Relaxed structures from a DFT study of the reaction N-H* + GaCl3 → N-GaCl2* + HCl (first ligand exchange) on GaN(10-10), with one NH2 on each top Ga and one H on each top N

They can include metastable forms, forms that only their symmetry keeps from distorting, and reference structures, such as a clean host or a free molecule. Many lattices were held, and may come from another functional. Learned potentials proposed many of the starting structures, and made any amorphous part.

A slab (3 Cl, 49 Ga, 36 H and 60 N atoms), relaxed in r2SCAN+rVV10 with the first 72 atoms held:
148
Lattice="10.8451 0 0 -4.9375 9.0948 0 0 0 30" pbc="T T F"
H 2.153 0.94 6
H 4.947 2.454 6.001
H 7.739 3.969 6
H -0.313 5.485 6.001
H 2.476 7.002 6
H 5.27 8.517 6.001
H 4.32 0.944 6.148
H 7.113 2.458 6.148
H -0.94 3.975 6.149
H 1.854 5.49 6.149
H 4.644 7.007 6.148
H -3.407 8.523 6.148
N 1.445 0.383 6.471
N 4.237 1.899 6.471
N 7.03 3.414 6.471
N -1.023 4.93 6.472
N 1.769 6.446 6.472
N 4.561 7.962 6.471
H 8.385 1.216 7.479
H 0.332 2.733 7.479
H 3.125 4.248 7.479
H 5.918 5.764 7.479
H -2.136 7.279 7.479
H 0.656 8.796 7.479
Ga 1.394 0.711 8.309
Ga 4.186 2.227 8.309
Ga 6.978 3.742 8.309
Ga -1.074 5.258 8.31
Ga 1.718 6.775 8.31
Ga 4.51 8.29 8.309
N 8.537 0.934 8.448
N 0.484 2.45 8.448
N 3.276 3.966 8.448
N 6.068 5.481 8.448
N -1.985 6.997 8.448
N 0.807 8.513 8.448
Ga 6.809 0.778 9.312
N 3.084 0.95 9.274
Ga -1.244 2.294 9.312
N 5.876 2.466 9.274
Ga 1.548 3.81 9.312
N 8.668 3.982 9.274
Ga 4.341 5.326 9.312
N 0.615 5.498 9.275
Ga -3.712 6.842 9.312
N 3.407 7.013 9.274
Ga -0.92 8.357 9.312
N 6.199 8.529 9.274
N 7.122 0.198 11.128
Ga 2.79 1.514 11.105
N -0.93 1.714 11.127
Ga 5.582 3.03 11.106
N 1.862 3.23 11.127
Ga 8.374 4.546 11.106
N 4.654 4.746 11.127
Ga 0.321 6.062 11.106
N -3.399 6.261 11.127
Ga 3.113 7.577 11.106
N -0.607 7.777 11.128
Ga 5.905 9.093 11.105
Ga 5.421 0.001 12.048
N 1.697 0.198 12.031
Ga 8.213 1.517 12.047
N 4.49 1.714 12.031
Ga 0.16 3.033 12.048
N 7.282 3.229 12.032
Ga 2.952 4.549 12.048
N -0.771 4.745 12.031
Ga 5.744 6.064 12.048
N 2.021 6.261 12.031
Ga -2.309 7.58 12.048
N 4.813 7.777 12.031
Ga 1.392 0.758 13.863
N 8.517 0.954 13.888
Ga 4.184 2.276 13.866
N 0.46 2.47 13.883
Ga 6.98 3.787 13.862
N 3.25 3.987 13.881
Ga -1.073 5.305 13.865
N 6.048 5.503 13.878
Ga 1.716 6.826 13.864
N -2.002 7.021 13.881
Ga 4.51 8.337 13.868
N 0.789 8.539 13.883
Ga 6.819 0.752 14.817
N 3.088 0.958 14.786
Ga 9.611 2.269 14.815
N 5.891 2.466 14.782
Ga 1.548 3.791 14.81
N 8.68 3.98 14.781
Ga 4.345 5.308 14.799
N 0.629 5.51 14.785
Ga -3.705 6.823 14.804
N 3.415 7.023 14.793
Ga -0.913 8.343 14.808
N -4.636 8.538 14.795
Ga 0.004 0.004 16.623
Ga 2.767 1.536 16.605
Ga 5.571 3.059 16.594
N 1.83 3.223 16.645
Ga 8.362 4.571 16.597
N 4.64 4.747 16.623
Ga 0.308 6.097 16.604
N 7.439 6.266 16.627
Ga 3.107 7.578 16.621
N -0.595 7.803 16.641
N 7.122 0.188 16.67
N 9.918 1.702 16.667
N -0.767 4.748 17.448
N 1.729 0.162 17.499
N 4.483 1.724 17.453
N 7.299 3.201 17.478
N 2.031 6.226 17.491
N 4.836 7.736 17.481
Ga 5.41 0.02 17.617
Ga 8.227 1.49 17.575
Ga 0.142 3.047 17.618
Ga 2.965 4.495 17.598
Ga 5.763 6.004 17.601
Ga -2.273 7.52 17.608
H 4.307 2.114 18.391
H 7.129 3.6 18.412
H -0.978 5.154 18.377
H 1.544 0.434 18.468
H 1.897 6.522 18.461
H 4.691 8.002 18.455
N 3.279 3.791 19.32
N 6.131 5.306 19.309
N -1.842 6.775 19.276
N 8.342 1.208 19.527
N 0.04 2.76 19.471
N 0.713 9.077 19.481
H 2.454 3.284 19.636
H 5.434 4.613 19.573
H -2.632 6.322 19.729
H 7.34 1.21 19.785
H 8.806 2.077 19.828
H 0.481 1.966 19.92
H -1.419 7.41 19.943
H 1.03 8.229 19.938
H 4.832 0.311 19.986
H 0.232 3.585 20.03
H 3.447 4.5 20.03
H 6.102 6.01 20.043
Cl 3.156 7.079 20.595
Cl -4.592 8.667 20.55
Ga 4.103 9.05 20.857
Cl 8.625 0.835 22.765

A slab (3 Cl, 49 Ga, 36 H and 60 N atoms), relaxed in r2SCAN+rVV10 with the first 72 atoms held:
148
Lattice="10.8451 0 0 -4.9375 9.0948 0 0 0 30" pbc="T T F"
H 2.153 0.94 6
H 4.947 2.454 6.001
H 7.739 3.969 6
H -0.313 5.485 6.001
H 2.476 7.002 6
H 5.27 8.517 6.001
H 4.32 0.944 6.148
H 7.113 2.458 6.148
H -0.94 3.975 6.149
H 1.854 5.49 6.149
H 4.644 7.007 6.148
H -3.407 8.523 6.148
N 1.445 0.383 6.471
N 4.237 1.899 6.471
N 7.03 3.414 6.471
N -1.023 4.93 6.472
N 1.769 6.446 6.472
N 4.561 7.962 6.471
H 8.385 1.216 7.479
H 0.332 2.733 7.479
H 3.125 4.248 7.479
H 5.918 5.764 7.479
H -2.136 7.279 7.479
H 0.656 8.796 7.479
Ga 1.394 0.711 8.309
Ga 4.186 2.227 8.309
Ga 6.978 3.742 8.309
Ga -1.074 5.258 8.31
Ga 1.718 6.775 8.31
Ga 4.51 8.29 8.309
N 8.537 0.934 8.448
N 0.484 2.45 8.448
N 3.276 3.966 8.448
N 6.068 5.481 8.448
N -1.985 6.997 8.448
N 0.807 8.513 8.448
Ga 6.809 0.778 9.312
N 3.084 0.95 9.274
Ga -1.244 2.294 9.312
N 5.876 2.466 9.274
Ga 1.548 3.81 9.312
N 8.668 3.982 9.274
Ga 4.341 5.326 9.312
N 0.615 5.498 9.275
Ga -3.712 6.842 9.312
N 3.407 7.013 9.274
Ga -0.92 8.357 9.312
N 6.199 8.529 9.274
N 7.122 0.198 11.128
Ga 2.79 1.514 11.105
N -0.93 1.714 11.127
Ga 5.582 3.03 11.106
N 1.862 3.23 11.127
Ga 8.374 4.546 11.106
N 4.654 4.746 11.127
Ga 0.321 6.062 11.106
N -3.399 6.261 11.127
Ga 3.113 7.577 11.106
N -0.607 7.777 11.128
Ga 5.905 9.093 11.105
Ga 5.421 0.001 12.048
N 1.697 0.198 12.031
Ga 8.213 1.517 12.047
N 4.49 1.714 12.031
Ga 0.16 3.033 12.048
N 7.282 3.229 12.032
Ga 2.952 4.549 12.048
N -0.771 4.745 12.031
Ga 5.744 6.064 12.048
N 2.021 6.261 12.031
Ga -2.309 7.58 12.048
N 4.813 7.777 12.031
Ga 1.393 0.759 13.867
N 8.516 0.953 13.884
Ga 4.188 2.276 13.867
N 0.462 2.471 13.888
Ga 6.976 3.787 13.863
N 3.255 3.987 13.882
Ga -1.072 5.304 13.864
N 6.044 5.501 13.876
Ga 1.719 6.826 13.866
N -2.005 7.017 13.874
Ga 4.508 8.335 13.868
N 0.791 8.54 13.883
Ga 6.822 0.756 14.825
N 3.091 0.961 14.794
Ga 9.605 2.263 14.81
N 5.887 2.469 14.789
Ga 1.561 3.789 14.806
N 8.682 3.978 14.779
Ga 4.345 5.309 14.809
N 0.631 5.501 14.784
Ga 7.135 6.824 14.795
N 3.416 7.024 14.795
Ga -0.917 8.34 14.797
N 6.207 8.541 14.795
Ga -0.001 0.002 16.626
Ga 2.796 1.518 16.623
Ga 5.571 3.053 16.608
Ga 8.345 4.568 16.587
N 4.633 4.74 16.631
Ga 0.322 6.109 16.598
N 7.428 6.26 16.611
Ga 3.102 7.59 16.629
N -0.617 7.789 16.618
N 7.132 0.205 16.664
N 9.913 1.705 16.668
N 1.857 3.219 16.66
N 1.729 0.16 17.495
N 4.513 1.692 17.493
Ga 0.144 3.062 17.508
N 7.293 3.211 17.478
N -0.773 4.754 17.453
N 2.034 6.229 17.494
N 4.836 7.739 17.489
Ga 2.964 4.525 17.625
Ga 5.759 6.006 17.602
Ga -2.288 7.51 17.592
Ga 0.491 9.055 17.61
Ga 8.218 1.492 17.652
H 4.354 2.06 18.438
H 7.121 3.622 18.407
H -0.961 5.154 18.385
H 1.827 6.645 18.42
H 1.536 0.388 18.475
H 4.664 7.987 18.465
N 6.145 5.314 19.31
N -1.953 6.77 19.294
N 0.791 8.308 19.276
N 3.32 3.863 19.355
N 8.537 1.339 19.511
N 0.09 2.795 19.483
H -2.714 6.128 19.526
H -0.896 2.398 19.633
H 5.421 4.643 19.569
H 2.687 3.142 19.684
H 0.033 7.789 19.701
H 0.69 2.09 19.917
H 7.806 1.871 19.987
H 0.201 3.67 19.992
H 6.1 6.031 20.032
H -1.949 7.45 20.049
H 1.301 8.818 19.983
H 3.338 4.578 20.077
Cl -4.421 8.942 20.578
Cl 3.518 7.122 20.706
Ga 9.125 0.121 20.826
Cl 8.711 0.991 22.754

A slab (3 Cl, 49 Ga, 36 H and 60 N atoms), relaxed in r2SCAN+rVV10 with the first 72 atoms held:
148
Lattice="10.8451 0 0 -4.9375 9.0948 0 0 0 30" pbc="T T F"
H 2.153 0.94 6
H 4.947 2.454 6.001
H 7.739 3.969 6
H -0.313 5.485 6.001
H 2.476 7.002 6
H 5.27 8.517 6.001
H 4.32 0.944 6.148
H 7.113 2.458 6.148
H -0.94 3.975 6.149
H 1.854 5.49 6.149
H 4.644 7.007 6.148
H -3.407 8.523 6.148
N 1.445 0.383 6.471
N 4.237 1.899 6.471
N 7.03 3.414 6.471
N -1.023 4.93 6.472
N 1.769 6.446 6.472
N 4.561 7.962 6.471
H 8.385 1.216 7.479
H 0.332 2.733 7.479
H 3.125 4.248 7.479
H 5.918 5.764 7.479
H -2.136 7.279 7.479
H 0.656 8.796 7.479
Ga 1.394 0.711 8.309
Ga 4.186 2.227 8.309
Ga 6.978 3.742 8.309
Ga -1.074 5.258 8.31
Ga 1.718 6.775 8.31
Ga 4.51 8.29 8.309
N 8.537 0.934 8.448
N 0.484 2.45 8.448
N 3.276 3.966 8.448
N 6.068 5.481 8.448
N -1.985 6.997 8.448
N 0.807 8.513 8.448
Ga 6.809 0.778 9.312
N 3.084 0.95 9.274
Ga -1.244 2.294 9.312
N 5.876 2.466 9.274
Ga 1.548 3.81 9.312
N 8.668 3.982 9.274
Ga 4.341 5.326 9.312
N 0.615 5.498 9.275
Ga -3.712 6.842 9.312
N 3.407 7.013 9.274
Ga -0.92 8.357 9.312
N 6.199 8.529 9.274
N 7.122 0.198 11.128
Ga 2.79 1.514 11.105
N -0.93 1.714 11.127
Ga 5.582 3.03 11.106
N 1.862 3.23 11.127
Ga 8.374 4.546 11.106
N 4.654 4.746 11.127
Ga 0.321 6.062 11.106
N -3.399 6.261 11.127
Ga 3.113 7.577 11.106
N -0.607 7.777 11.128
Ga 5.905 9.093 11.105
Ga 5.421 0.001 12.048
N 1.697 0.198 12.031
Ga 8.213 1.517 12.047
N 4.49 1.714 12.031
Ga 0.16 3.033 12.048
N 7.282 3.229 12.032
Ga 2.952 4.549 12.048
N -0.771 4.745 12.031
Ga 5.744 6.064 12.048
N 2.021 6.261 12.031
Ga -2.309 7.58 12.048
N 4.813 7.777 12.031
Ga 1.392 0.757 13.864
N 8.515 0.952 13.886
Ga 4.187 2.274 13.867
N 0.46 2.471 13.885
Ga 6.978 3.787 13.862
N 3.254 3.987 13.882
Ga -1.072 5.305 13.865
N 6.048 5.503 13.877
Ga 1.717 6.828 13.864
N -2.001 7.021 13.879
Ga 4.509 8.337 13.868
N 0.792 8.541 13.884
Ga 6.822 0.753 14.83
N 3.088 0.958 14.789
Ga 9.604 2.265 14.811
N 5.89 2.466 14.783
Ga 1.555 3.792 14.801
N 8.681 3.98 14.777
Ga 4.346 5.313 14.802
N 0.632 5.506 14.787
Ga -3.705 6.825 14.801
N 3.413 7.025 14.796
Ga -0.91 8.342 14.807
N -4.637 8.54 14.793
Ga 0 0.002 16.623
Ga 2.777 1.52 16.611
Ga 5.572 3.059 16.596
Ga 8.348 4.567 16.59
N 4.638 4.748 16.624
Ga 0.312 6.105 16.603
N 7.438 6.266 16.62
Ga 3.107 7.59 16.626
N -0.594 7.802 16.636
N 7.129 0.197 16.68
N 9.911 1.702 16.664
N 1.846 3.22 16.651
N -0.771 4.743 17.449
N 1.729 0.152 17.499
N 4.486 1.72 17.459
Ga 0.139 3.058 17.515
N 7.288 3.21 17.472
N 2.032 6.227 17.494
N 4.838 7.739 17.479
Ga 5.424 0.014 17.63
Ga 2.972 4.506 17.602
Ga 5.764 6.009 17.602
Ga -2.268 7.508 17.602
Ga 8.218 1.493 17.658
H 4.349 2.089 18.407
H 7.12 3.615 18.405
H -1 5.176 18.368
H 1.535 0.385 18.476
H 1.897 6.535 18.462
H 4.681 7.997 18.455
N 3.312 3.859 19.34
N 6.139 5.339 19.315
N -1.819 6.732 19.253
N 8.577 1.402 19.515
N 0.096 2.751 19.48
N 0.673 9.013 19.473
H -0.916 2.356 19.627
H 5.423 4.668 19.59
H 2.653 3.166 19.676
H -2.617 6.373 19.77
H 7.737 1.805 19.939
H 0.691 2.035 19.898
H -1.277 7.334 19.864
H 1.189 8.283 19.947
H 4.806 0.173 20.033
H 0.217 3.614 20.006
H 6.112 6.064 20.029
H 3.359 4.579 20.057
Cl 3.25 7.146 20.54
Cl -4.534 8.783 20.539
Ga 9.041 0.102 20.789
Cl 8.654 0.825 22.776

A slab (3 Cl, 49 Ga, 36 H and 60 N atoms), relaxed in r2SCAN+rVV10 with the first 72 atoms held:
148
Lattice="10.8451 0 0 -4.9375 9.0948 0 0 0 30" pbc="T T F"
H 2.153 0.94 6
H 4.947 2.454 6.001
H 7.739 3.969 6
H -0.313 5.485 6.001
H 2.476 7.002 6
H 5.27 8.517 6.001
H 4.32 0.944 6.148
H 7.113 2.458 6.148
H -0.94 3.975 6.149
H 1.854 5.49 6.149
H 4.644 7.007 6.148
H -3.407 8.523 6.148
N 1.445 0.383 6.471
N 4.237 1.899 6.471
N 7.03 3.414 6.471
N -1.023 4.93 6.472
N 1.769 6.446 6.472
N 4.561 7.962 6.471
H 8.385 1.216 7.479
H 0.332 2.733 7.479
H 3.125 4.248 7.479
H 5.918 5.764 7.479
H -2.136 7.279 7.479
H 0.656 8.796 7.479
Ga 1.394 0.711 8.309
Ga 4.186 2.227 8.309
Ga 6.978 3.742 8.309
Ga -1.074 5.258 8.31
Ga 1.718 6.775 8.31
Ga 4.51 8.29 8.309
N 8.537 0.934 8.448
N 0.484 2.45 8.448
N 3.276 3.966 8.448
N 6.068 5.481 8.448
N -1.985 6.997 8.448
N 0.807 8.513 8.448
Ga 6.809 0.778 9.312
N 3.084 0.95 9.274
Ga -1.244 2.294 9.312
N 5.876 2.466 9.274
Ga 1.548 3.81 9.312
N 8.668 3.982 9.274
Ga 4.341 5.326 9.312
N 0.615 5.498 9.275
Ga -3.712 6.842 9.312
N 3.407 7.013 9.274
Ga -0.92 8.357 9.312
N 6.199 8.529 9.274
N 7.122 0.198 11.128
Ga 2.79 1.514 11.105
N -0.93 1.714 11.127
Ga 5.582 3.03 11.106
N 1.862 3.23 11.127
Ga 8.374 4.546 11.106
N 4.654 4.746 11.127
Ga 0.321 6.062 11.106
N -3.399 6.261 11.127
Ga 3.113 7.577 11.106
N -0.607 7.777 11.128
Ga 5.905 9.093 11.105
Ga 5.421 0.001 12.048
N 1.697 0.198 12.031
Ga 8.213 1.517 12.047
N 4.49 1.714 12.031
Ga 0.16 3.033 12.048
N 7.282 3.229 12.032
Ga 2.952 4.549 12.048
N -0.771 4.745 12.031
Ga 5.744 6.064 12.048
N 2.021 6.261 12.031
Ga -2.309 7.58 12.048
N 4.813 7.777 12.031
Ga 1.393 0.755 13.868
N 8.514 0.954 13.883
Ga 4.186 2.275 13.865
N 0.463 2.469 13.883
Ga 6.978 3.788 13.865
N 3.253 3.987 13.881
Ga -1.071 5.305 13.864
N 6.047 5.502 13.876
Ga 1.718 6.823 13.868
N -2.003 7.018 13.879
Ga 4.51 8.338 13.867
N 0.789 8.536 13.882
Ga 6.819 0.754 14.814
N 3.095 0.956 14.787
Ga 9.607 2.267 14.806
N 5.886 2.466 14.787
Ga 1.558 3.784 14.808
N -2.159 3.983 14.777
Ga 4.346 5.311 14.803
N 0.631 5.501 14.795
Ga 7.135 6.826 14.802
N 3.416 7.025 14.794
Ga -0.914 8.336 14.801
N 6.204 8.54 14.797
Ga 10.837 0.004 16.633
Ga 2.783 1.507 16.616
Ga 5.56 3.07 16.6
Ga 8.357 4.577 16.588
N 4.628 4.753 16.624
Ga 0.315 6.087 16.614
N 7.436 6.264 16.617
Ga 3.121 7.583 16.624
N -0.602 7.783 16.636
N 7.127 0.191 16.661
N 9.899 1.705 16.652
N 1.851 3.207 16.652
N 7.282 3.236 17.447
N 1.717 0.147 17.479
N 4.508 1.702 17.479
Ga 0.154 3.019 17.538
N -0.76 4.722 17.482
N 2.033 6.234 17.49
N 4.836 7.746 17.507
Ga 8.192 1.522 17.616
Ga 2.962 4.504 17.619
Ga 5.761 6.008 17.615
Ga -2.292 7.517 17.607
Ga 0.486 9.086 17.563
H 4.315 1.991 18.444
H 7.095 3.629 18.383
H -0.943 5.131 18.411
H 1.688 0.423 18.474
H 1.937 6.516 18.47
H 4.65 8.017 18.479
N 6.148 5.295 19.311
N -1.871 6.8 19.299
N 3.276 4.026 19.381
N 8.41 1.264 19.467
N 0.198 2.514 19.462
N 0.684 8.721 19.472
H -0.643 1.916 19.647
H 5.341 4.729 19.594
H -2.582 6.121 19.571
H 3.032 3.107 19.741
H 0.42 7.754 19.676
H 1.044 1.992 19.778
H 4.866 0.164 19.93
H 8.187 2.163 19.903
H 6.227 6.007 20.034
H -1.895 7.525 20.017
H 0.141 3.332 20.066
H 3.091 4.723 20.093
Ga 7.318 0.079 20.425
Cl 2.749 0.921 20.357
Cl 3.34 7.178 20.501
Cl 6.742 0.838 22.353

A slab (3 Cl, 49 Ga, 36 H and 60 N atoms), relaxed in r2SCAN+rVV10 with the first 72 atoms held:
148
Lattice="10.8451 0 0 -4.9375 9.0948 0 0 0 30" pbc="T T F"
H 2.153 0.94 6
H 4.947 2.454 6.001
H 7.739 3.969 6
H -0.313 5.485 6.001
H 2.476 7.003 6
H 5.271 8.517 6.001
H 4.32 0.944 6.148
H 7.113 2.458 6.148
H -0.94 3.975 6.149
H 1.854 5.49 6.149
H 4.644 7.007 6.148
H -3.407 8.523 6.148
N 1.445 0.383 6.471
N 4.237 1.899 6.471
N 7.03 3.414 6.471
N -1.023 4.93 6.472
N 1.769 6.446 6.472
N 4.561 7.962 6.471
H 8.385 1.216 7.479
H 0.332 2.733 7.479
H 3.125 4.248 7.479
H 5.918 5.764 7.479
H -2.135 7.279 7.479
H 0.656 8.796 7.479
Ga 1.394 0.711 8.309
Ga 4.186 2.227 8.309
Ga 6.979 3.743 8.309
Ga -1.074 5.258 8.309
Ga 1.718 6.775 8.31
Ga 4.51 8.29 8.309
N 8.537 0.934 8.448
N 0.484 2.45 8.448
N 3.276 3.966 8.448
N 6.068 5.481 8.448
N -1.985 6.997 8.448
N 0.807 8.513 8.448
Ga 6.809 0.778 9.312
N 3.084 0.95 9.274
Ga -1.244 2.294 9.312
N 5.876 2.466 9.274
Ga 1.548 3.81 9.312
N 8.668 3.982 9.274
Ga 4.341 5.326 9.312
N 0.615 5.498 9.275
Ga -3.712 6.841 9.312
N 3.407 7.013 9.274
Ga -0.92 8.357 9.312
N 6.199 8.529 9.274
N 7.122 0.198 11.127
Ga 2.79 1.514 11.105
N -0.93 1.714 11.127
Ga 5.582 3.03 11.106
N 1.862 3.23 11.127
Ga 8.374 4.546 11.106
N 4.654 4.745 11.127
Ga 0.321 6.062 11.106
N -3.399 6.261 11.127
Ga 3.113 7.577 11.106
N -0.607 7.777 11.128
Ga 5.905 9.093 11.105
Ga 5.421 0.001 12.048
N 1.697 0.198 12.031
Ga 8.213 1.517 12.047
N 4.489 1.714 12.031
Ga 0.16 3.033 12.048
N 7.282 3.229 12.032
Ga 2.952 4.549 12.048
N -0.771 4.745 12.031
Ga 5.745 6.064 12.048
N 2.021 6.261 12.031
Ga -2.309 7.58 12.048
N 4.813 7.777 12.031
Ga 1.396 0.761 13.865
N 8.516 0.957 13.879
Ga 4.184 2.278 13.865
N 0.464 2.473 13.879
Ga 6.976 3.787 13.866
N 3.256 3.99 13.877
Ga -1.071 5.306 13.866
N 6.049 5.504 13.886
Ga 1.715 6.826 13.865
N -2.005 7.02 13.886
Ga 4.505 8.337 13.866
N 0.786 8.538 13.878
Ga 6.815 0.762 14.808
N 3.094 0.96 14.793
Ga 9.609 2.274 14.805
N 5.882 2.476 14.792
Ga 1.555 3.794 14.806
N 8.677 3.99 14.786
Ga 4.342 5.306 14.803
N 0.625 5.51 14.792
Ga 7.142 6.819 14.804
N 3.414 7.021 14.794
Ga -0.91 8.344 14.804
N 6.213 8.529 14.786
Ga 10.83 0.025 16.599
N 7.109 0.206 16.63
Ga 2.785 1.56 16.613
N 9.912 1.713 16.634
Ga 5.562 3.04 16.62
N 1.86 3.246 16.628
Ga 8.377 4.544 16.612
N 4.648 4.75 16.638
Ga 0.326 6.084 16.62
Ga 3.08 7.606 16.615
N -0.609 7.783 16.638
N -3.396 6.255 16.672
N 1.71 0.19 17.466
N 4.497 1.688 17.503
N 7.286 3.203 17.471
N -0.749 4.727 17.471
Ga 5.733 6.055 17.539
N 2.04 6.24 17.509
Ga -2.295 7.587 17.539
N 4.816 7.761 17.466
Ga 8.231 1.483 17.614
Ga 0.177 2.997 17.611
Ga 2.96 4.513 17.632
Ga 0.506 9.073 17.631
H 1.506 0.448 18.437
H 4.311 2.095 18.433
H -0.964 4.942 18.45
H 1.802 6.617 18.439
H 4.719 8.068 18.439
H 7.223 3.501 18.45
N 3.368 3.806 19.328
N 0.858 8.363 19.338
N 8.291 0.949 19.402
N 0.6 2.631 19.393
N 5.855 5.677 19.475
N -2.047 7.29 19.476
H 2.534 3.271 19.608
H 1.757 8.78 19.619
H 9.176 0.569 19.728
H 0.347 1.703 19.724
H 5.7 4.685 19.661
H -1.124 6.896 19.667
H 5.061 6.166 19.891
H -2.04 8.225 19.888
H 8.099 1.728 20.028
H 0.116 3.267 20.023
H 3.493 4.492 20.067
H 0.208 8.66 20.061
Cl -2.329 4.311 20.284
Cl 6.198 8.527 20.367
Ga -3.449 6.358 20.524
Cl -3.462 6.396 22.672

A slab (3 Cl, 49 Ga, 36 H and 60 N atoms), relaxed in r2SCAN+rVV10 with the first 72 atoms held:
148
Lattice="10.8451 0 0 -4.9375 9.0948 0 0 0 30" pbc="T T F"
H 2.153 0.94 6
H 4.947 2.454 6.001
H 7.739 3.969 6
H -0.313 5.485 6.001
H 2.476 7.003 6
H 5.271 8.517 6.001
H 4.32 0.944 6.148
H 7.113 2.458 6.148
H -0.94 3.975 6.149
H 1.854 5.49 6.149
H 4.644 7.007 6.148
H -3.407 8.523 6.148
N 1.445 0.383 6.471
N 4.237 1.899 6.471
N 7.03 3.414 6.471
N -1.023 4.93 6.472
N 1.769 6.446 6.472
N 4.561 7.962 6.471
H 8.385 1.216 7.479
H 0.332 2.733 7.479
H 3.125 4.248 7.479
H 5.918 5.764 7.479
H -2.135 7.279 7.479
H 0.656 8.796 7.479
Ga 1.394 0.711 8.309
Ga 4.186 2.227 8.309
Ga 6.979 3.743 8.309
Ga -1.074 5.258 8.309
Ga 1.718 6.775 8.31
Ga 4.51 8.29 8.309
N 8.537 0.934 8.448
N 0.484 2.45 8.448
N 3.276 3.966 8.448
N 6.068 5.481 8.448
N -1.985 6.997 8.448
N 0.807 8.513 8.448
Ga 6.809 0.778 9.312
N 3.084 0.95 9.274
Ga -1.244 2.294 9.312
N 5.876 2.466 9.274
Ga 1.548 3.81 9.312
N 8.668 3.982 9.274
Ga 4.341 5.326 9.312
N 0.615 5.498 9.275
Ga -3.712 6.841 9.312
N 3.407 7.013 9.274
Ga -0.92 8.357 9.312
N 6.199 8.529 9.274
N 7.122 0.198 11.127
Ga 2.79 1.514 11.105
N -0.93 1.714 11.127
Ga 5.582 3.03 11.106
N 1.862 3.23 11.127
Ga 8.374 4.546 11.106
N 4.654 4.745 11.127
Ga 0.321 6.062 11.106
N -3.399 6.261 11.127
Ga 3.113 7.577 11.106
N -0.607 7.777 11.128
Ga 5.905 9.093 11.105
Ga 5.421 0.001 12.048
N 1.697 0.198 12.031
Ga 8.213 1.517 12.047
N 4.489 1.714 12.031
Ga 0.16 3.033 12.048
N 7.282 3.229 12.032
Ga 2.952 4.549 12.048
N -0.771 4.745 12.031
Ga 5.745 6.064 12.048
N 2.021 6.261 12.031
Ga -2.309 7.58 12.048
N 4.813 7.777 12.031
Ga 1.398 0.761 13.867
N 8.516 0.957 13.879
Ga 4.186 2.275 13.867
N 0.463 2.472 13.879
Ga 6.977 3.787 13.866
N 3.256 3.988 13.876
Ga -1.07 5.307 13.866
N 6.051 5.506 13.885
Ga 1.715 6.827 13.865
N -2.003 7.02 13.887
Ga 4.508 8.339 13.865
N 0.785 8.538 13.881
Ga 6.815 0.763 14.811
N 3.095 0.957 14.795
Ga 9.608 2.273 14.808
N 5.884 2.476 14.789
Ga 1.556 3.791 14.805
N -2.166 3.992 14.783
Ga 4.343 5.306 14.798
N 0.628 5.509 14.794
Ga -3.702 6.822 14.806
N 3.416 7.021 14.79
Ga -0.909 8.342 14.812
N -4.631 8.532 14.788
Ga -0.013 0.027 16.602
N 7.108 0.203 16.636
Ga 2.79 1.555 16.619
N 9.906 1.71 16.636
Ga 5.567 3.041 16.617
N 1.857 3.24 16.626
Ga -2.469 4.55 16.607
N 4.648 4.749 16.631
Ga 0.318 6.077 16.617
Ga 3.088 7.613 16.606
N -3.396 6.26 16.672
N -0.612 7.774 16.652
N 1.709 0.193 17.48
N 4.508 1.69 17.489
N 7.289 3.214 17.462
N -0.749 4.72 17.469
Ga 5.733 6.05 17.536
N 2.045 6.237 17.495
N 4.817 7.759 17.464
Ga 8.218 1.487 17.622
Ga 0.173 2.989 17.61
Ga 2.967 4.498 17.618
Ga -2.303 7.59 17.561
Ga 0.496 9.067 17.64
H 1.518 0.466 18.45
H 4.324 2.059 18.434
H 7.223 3.503 18.444
H -0.984 4.912 18.449
H 1.881 6.577 18.445
H 4.746 8.071 18.439
N 3.337 3.817 19.325
N 8.171 1.083 19.439
N 0.575 2.615 19.394
N 5.83 5.675 19.469
N -2.074 7.252 19.484
N 0.553 8.657 19.463
H 2.513 3.27 19.612
H -1.309 6.598 19.637
H 0.261 1.704 19.72
H 5.745 4.676 19.664
H 0.662 7.687 19.74
H 8.857 0.419 19.788
H 6.285 0.067 19.867
H 4.996 6.107 19.867
H -1.734 8.131 19.887
H 8.301 1.92 20.003
H 0.119 3.277 20.019
H 3.494 4.484 20.073
Cl -2.35 4.366 20.291
Cl 6.08 8.53 20.375
Ga 7.299 6.468 20.545
Cl 7.277 6.398 22.689
